First-principles data

[DFT (r2SCAN)] Ru2NiAl3 (Cmmm): formation energy = -0.78 eV atom⁻¹
[DFT-LDA] CsVN2 (Fd-3m) (remark: doubtful: it includes the strain energy of another functional's geometry): formation energy = -1.09 eV atom⁻¹
[DFT-LDA] Cu2SiSeTe2 (Cmc21) (remark: doubtful: it includes the strain energy of another functional's geometry): formation energy = -0.08 eV atom⁻¹
[DFT (r2SCAN)] Mg2OsRuO8 (P2): formation energy = -1.69 eV atom⁻¹
[vdW-DF-cx] Al6WO12 (R-3) (remark: doubtful: it includes the strain energy of another functional's geometry): formation energy = -2.91 eV atom⁻¹
[MS-PBEl] ZrTi3N4 (Pmmm) (remark: doubtful: it includes the strain energy of another functional's geometry): formation energy = -1.63 eV atom⁻¹
[DFT (r2SCAN)] Ge9Si (I-4): formation energy = 0.00 eV atom⁻¹
[hybrid DFT (HSE06)] Mg3AuN (Pm-3m): formation energy = -0.55 eV atom⁻¹
[mBEEF] GeSi3C4 (P-4m2): formation energy = -0.17 eV atom⁻¹
[DFT (PBEsol)] Sn4SSe2Te (P4mm): formation energy = -0.38 eV atom⁻¹
[DFT (PBEsol)] InGaAl2N4 (Cm): formation energy = -0.83 eV atom⁻¹
[r²SCAN+D3(BJ)] Hf4InGaC2 (P-6m2): formation energy = -0.87 eV atom⁻¹
[AM05] V3Ge2Sn (Imm2) (remark: doubtful: it relaxed to a cell whose proportions differ from the given one's by over 8%): formation energy = 0.19 eV atom⁻¹
[DFT (r2SCAN)] LaAg2GeSi (I4mm): formation energy = -0.50 eV atom⁻¹
[DFT (r2SCAN)] Sr3Hg2Mg2P4 (P-3m1): formation energy = -0.86 eV atom⁻¹
[BEEF-vdW] Ra2YSbO6 (Fm-3m): formation energy = -2.72 eV atom⁻¹